PET-OMat-S (machine-learned potential) run on zincblende cadmium(II) selenide (space group F-43m), +3% uniaxial strain along [001], other dimensions held finished: E_strained − E_unstrained = 4.700 meV per atom, tension-positive uniaxial stress = 1.645 GPa
rev-vdW-DF2 run on GeSb2S2Te2 (space group R3m), +3% biaxial strain in the (0001) plane, other dimensions held finished: avg. in-plane stress (+ = tension) = 2.907 GPa
PBEsol run on rocksalt zinc(II) selenide finished: enthalpy of formation = -0.44 eV atom⁻¹ [expt.: ZnSe (F-43m): formation enthalpy = -163.2 kJ/mol, or -0.8457 eV/atom (298 K)]
LDA run on anatase hafnium dioxide finished: calculated E_gap = 4.32 eV [expt.: HfO2 (phase not stated): band gap = 5.6 eV (approximate, gate dielectric)]
PET-OMat-S (machine-learned potential) run on FeCoNi2 (space group Cmmm) (remark: without LO-TO splitting) finished: ω_max(Γ) = 295 1/cm
PBE run on monoclinic PtVS4 (space group C2/m) (remark: doubtful: it includes the strain energy of another functional's geometry) finished: enthalpy of formation = -0.57 eV atom⁻¹
r2SCAN run on trigonal MoSiC2 (space group P3m1) finished: N(E) within ~0.2 eV of EF = 0.400 states/eV per atom, G_Hill = 90.91 GPa, VRH Young's modulus = 240.9 GPa, C11 = 356.4 GPa, C12 = 152.3 GPa, C13 = 145.2 GPa
PBEsol run on α-caesium chloride finished: calculated minimum direct energy gap = 5.217 eV [expt.: band gap = 8.3 eV (CsCl type, mostly low-temperature values)]
Tersoff (force field) run on trigonal GeSi3 (space group P3m1), -1% biaxial strain in the (10-10) plane finished: E_strained − E_unstrained = 2.452 meV per atom, avg. in-plane stress (+ = tension) = -1.932 GPa
PBEsol run on orthorhombic ScGeSbTe4 (space group F222), F222 order finished: lattice constant a = 8.362 Å, b lattice parameter = 8.375 Å, c = 11.71 Å, density ρ = 6.072 g/cm^3, mean nearest-neighbour (NN) spacing = 2.919 Å
PBE run on tetragonal TlCu2Te2 (space group I4/mmm), -0.5% biaxial strain in the (001) plane finished: lattice strain Δd/d0 of the (001) planes = 0.469 %
revTPSS run on SbGa4As5 (space group I-4) (remark: doubtful: the gap is so narrow that the bands may be crossed or inverted) finished: calculated minimum direct energy gap = 0.547 eV
RPBE run on rhombohedral Al2PAs (space group R3m) finished: harmonic mean of the directional hole effective masses = 0.284 m0
PBEsol run on orthorhombic V2ZrNbSi4 (space group Pmm2), at 8 GPa finished: calculated E_gap = 0.00 eV
MACE-MPA-0 (machine-learned potential) run on PbSi (space group I-4m2) finished: cell volume per atom = 24.7 Å^3/atom
HSE06@PBE run on zirconium(IV) sulfide, 2D form finished: electron affinity χ = 4.83 eV
MACE-MPA-0 (machine-learned potential) run on tetragonal Ir4KO8 (space group I4/m), +2% uniaxial strain along [001] finished: E_strained − E_unstrained = 3.215 meV per atom, tension-positive uniaxial stress = 4.226 GPa
MACE-MPA-0+D3(BJ) (machine-learned potential) run on trigonal C7Si (space group P3m1) finished: enthalpy of formation = 0.32 eV atom⁻¹
TPSS run on Bi2ScAlO6 (space group P4/mmm), at 4 GPa finished: effective mass of electrons = 0.16 m0
PBE run on SnGe2SiO8 (space group Pmmm) finished: transverse wave speed cT in a polycrystalline solid = 4.532 km s⁻¹, θD^el = 695.2 K
PBE+D3(BJ) run on hexagonal SbTaP2I2 (space group P-6m2), at 1.5 GPa finished: calculated E_gap = 0.00 eV
HSE06@PBE run on stannous oxide, 2D form, +2% uniaxial strain in its plane, at right angles to a shortest lattice vector finished: calculated minimum direct energy gap = 3.547 eV
r2SCAN run on monoclinic W2FeMnO8 (space group C2/m) finished: magnetization M = 0.75 Bohr magnetons per atom
revTPSS run on Sc3GaO6 (space group R3), +3% biaxial strain in the (11-20) plane, other dimensions held (remark: doubtful) finished: harmonic mean of the directional hole effective masses = 1.320 m0